Calculated properties

r²SCAN+SOC predicts that monoclinic C₉H₁₂O₃S in P2₁ has a hole-band spin splitting of 0.00 meV and a conduction-band spin splitting of 0.00 meV.
r2SCAN predicts that rhombohedral F7 Tl3 Zr1 in R3m has a compression modulus of 32 GPa.